Simulation summary

compound & space group & system & theory & remark & result \\
\hline
Li$_{7}$Sb & P$\bar{6}$m2 & - & HSE06 & - & ΔH$_{f}$ -0.3 eV/atom \\
CGe & R$\bar{3}$m & biaxially strained by -1.5% in the (10$\bar{1}$0) plane & r2SCAN & - & elastic strain energy 8.028 meV/atom; average in-plane normal stress (+ tensile, − compressive) -6.983 GPa \\
PdPt3Zn4 & P4/mmm & on the lattice of PdAu3Zn4 & N12 & - & DOS within ~0.2 eV of E$_{F}$ 0.462 states/eV per atom \\
HgMg$_{5}$O$_{6}$ & P$\bar{6}$m2 & - & r2SCAN & doubtful: the gap is so narrow that the bands may be inverted & CBM effective mass 0.17 m₀ \\
Cs4TlCl5 & I4 & +2.4% uniaxial strain along [100], other dimensions held & r2SCAN & - & theoretical band-gap energy 4.7 eV \\
MgPd2O3 & C2/m & on the lattice of MgNi2O3 & WC & - & theoretical band-gap energy 0.0 eV \\
AuInSe$_{2}$ & C2 & - & HSE06 & - & theoretical band-gap energy 1.7 eV \\
BeS & P4$_{2}$/mnm & - & LDA & - & mean atomic volume 14 Å^3/atom \\
GeTiV & P4/nmm & +3.6% shear, axes [001] and [110] & HSE06 & - & DOS within ~0.2 eV of E$_{F}$ 0.432 states/eV per atom; elastic strain energy 5.992 meV/atom; τ$_{shear}$ 3.597 GPa \\
AlO$_{4}$ScZn & Imma & - & PBEsol & - & frequency of the lowest Γ-point optical mode (negative values denote imaginary frequencies) 129.3 cm-1; orientationally averaged electronic relative permittivity ε$_{r}$,∞ 4.090; lattice thermal conductivity (κ$_{xx}$ + κ$_{yy}$ + κ$_{zz}$)/3 at 300 K 14.56 W/(m K); average κ$_{L}$ at 300 K (isotopically pure) 14.75 W/(m K); isotropically averaged refractive index n(λ → ∞) 2.022 \\
CuGaLaNi & R3m & - & r2SCAN+rVV10 & - & mean atomic volume 19 Å^3/atom \\
Cs$_{2}$Mg$_{2}$SnTe$_{4}$ & C2/m & - & PET-OMAD-S (machine-learned potential) & - & ΔH$_{f}$ -0.9 eV/atom \\